diamond cubic Si [Fd-3m], B on Si's site next to interstitial Fe, charge 0, spin 3/2, about C3v symmetry, nucleus: Si with 4 Si at 2.36 to 2.39 Å and 1 Fe at 2.81 Å, 2.81 Å from the atom with the most spin, mean of 3 alike / HSE / Voronoi spin population of the atom -0.017 electrons / site-projected net spin of s character (PAW sphere) 0.002 electrons / PAW-sphere p spin population of the atom -0.010 electrons / atomic d spin population ρ$_d$ (PAW sphere) 0.002 electrons
4H-SiC [P63mc], interstitial W, 4H polytype, charge +3, spin 1/2, about Cs symmetry, nucleus: Si with 4 C at 1.77 to 2.04 Å and 1 W at 2.33 Å, 2.33 Å from the atom with the most spin, mean of 2 alike / DD-PBE0 on HSE06 geometries / Voronoi spin population of the atom 0.033 electrons
HfO2 [Pca21], Al on Hf's site, charge 0, spin 1/2, about C1 symmetry, nucleus: Hf with 7 O at 2.01 to 2.36 Å, 2.36 Å from the atom with the most spin / r²SCAN on HSE06 geometries (remark: a lower, rearranged state exists; the electron may be partly the host's own) / Voronoi spin population of the atom -0.007 electrons
alpha-quartz silica, complex formed by a C-on-Si substitution and a Ge-on-Si substitution (C$_\text{Si}$–Ge$_\text{Si}$), charge +1, spin 1/2, about C1 symmetry, nucleus: Si with 4 O at 1.60 to 1.66 Å, 1.66 Å from the atom with the most spin / HSE / Voronoi spin population of the atom -0.003 electrons / site-projected net spin of s character (PAW sphere) -0.004 electrons / PAW-sphere p spin population of the atom -0.009 electrons / atomic d spin population ρ$_d$ (PAW sphere) 0.003 electrons